Calculated properties

* NiRuSi4 (P4/nmm), 2 + 2 superlattice: PET-OMat-S (machine-learned potential) compression modulus 161 GPa
* Mn2Al2SiGe (P4mm, tetragonal), periodic 1/1 multilayer: SevenNet-0 (machine-learned potential) compression modulus 118 GPa
* ordered MgTe0.5Se0.5 (P4/nmm, tetragonal), periodic 2/2 multilayer: PBE compression modulus 50 GPa
* YScAlInN4 (Cm, monoclinic), periodic 1/1 multilayer: MACE-MPA-0 (machine-learned potential) compression modulus 153 GPa
* FeCoPtNi (Pmmm, orthorhombic): PET-OMat-S (machine-learned potential) compression modulus 178 GPa
* Ba2Ag2BiAs (P-6m2, hexagonal), periodic 1/1 multilayer: PBE compression modulus 38 GPa
* Cd2ZnS2Te (Imm2, orthorhombic): Stillinger-Weber (force field) compression modulus 65 GPa
* ordered NiSb0.5As0.5 (P-6m2, hexagonal): PET-OMat-S (machine-learned potential) compression modulus 116 GPa
* AgPb (P4/nmm, tetragonal), periodic 2/2 multilayer: EAM (force field) compression modulus 59 GPa
* Cd4SSe2Te (Pmmm, orthorhombic): MACE-MPA-0 (machine-learned potential) compression modulus 52 GPa
* ScInGaAlO6 (R3, rhombohedral), periodic 1/1 multilayer: SevenNet-0 (machine-learned potential) compression modulus 164 GPa
* HfZrPd2Sn2 (P-4m2, tetragonal), periodic 1/1 multilayer: PET-OMat-S (machine-learned potential) compression modulus 117 GPa
* Mo4NiPtAg2 (Pmm2, orthorhombic), periodic 1/1 multilayer: EAM (force field) compression modulus 132 GPa
* InAlPSb (P3m1, trigonal): MACE-MPA-0 (machine-learned potential) compression modulus 58 GPa
* Ti4CoNiCu2 (P4mm, tetragonal), periodic 1/1 multilayer: PET-OMat-S (machine-learned potential) compression modulus 136 GPa
* Mg2ZnCdTe4 (P-4m2, tetragonal), periodic 1/1 multilayer: PET-MAD-S 1.6+D3(BJ) (machine-learned potential) compression modulus 40 GPa
* RuRhCoNi (Pc, monoclinic), periodic 2/2 multilayer: PET-OMat-S (machine-learned potential) compression modulus 220 GPa
* InGaB2P2Sb2 (P3m1, trigonal), periodic 1/1 multilayer: PET-MAD-S 1.6 (machine-learned potential) compression modulus 82 GPa
* In3GaTe2S2 (P3m1): MACE-MPA-0+D3(BJ) (machine-learned potential) compression modulus 25 GPa
* Fe2CoNiB4 (Pm, monoclinic), periodic 1/1 multilayer: MACE-MPA-0 (machine-learned potential) compression modulus 250 GPa
* ordered W0.5Mo0.5S2 (P-6m2, hexagonal): r²SCAN+rVV10 compression modulus 59 GPa
* Cd3HgS2Te2 (P3m1): Stillinger-Weber (force field) compression modulus 48 GPa
* In2Ga2P2SbAs (P3m1, trigonal), periodic 1/1 multilayer: PBEsol compression modulus 60 GPa
* MgZnSn2O6 (Pm, monoclinic), periodic 1/1 multilayer: rigid-ion Morse (force field) (remark: doubtful: it relaxed to a cell whose proportions differ from the given one's by over 8%) compression modulus 133 GPa